Computed values

[DFT-r2SCAN] Ta6InSb (221) surface (Pm-3, #200): WF = 4.0 eV
[DFT-r2SCAN] LiAg6Au (113) surface (P4/mmm, #123): WF = 4.1 eV
[DFT-r2SCAN] TaNiGe (101) surface (Pnma, #62), no spin: WF = 4.7 eV
[r²SCAN+rVV10] TiOSe (130) surface (I4/m, #87): WF = 5.4 eV
[r²SCAN+rVV10] ScIr3B (110) surface (Pm-3m, #221): WF = 4.7 eV
[DFT-r2SCAN] ZrNb7 (211) surface (Im-3m, #229): WF = 4.0 eV
[DFT-r2SCAN] iron monoaluminide (210) surface (P4/mmm, #123): WF = 4.3 eV
[DFT-r2SCAN] Zr2BS (0001) surface (R-3m, #166): WF = 4.8 eV